Simulation summary

ωB97M-V//ωB97X-D3(BJ) predicts that the gas-phase dipolar dissociation e⁻ + PdS → Pd⁺ + S⁻ + e⁻ (remark: not checked against measurements; unsure, as CCSD(T) disagrees; includes a large, rough spin-orbit shift) has a thermodynamic threshold energy at 0 K of 8.47 eV.

B2GP-PLYP-D3(BJ)//ωB97X-D3(BJ) gives the gas-phase reaction e + Si(SH)₂ → SH⁺ + Si(SH) + 2e (remark: not checked against measurements) a thermodynamic threshold energy at 0 K of 13.80 eV.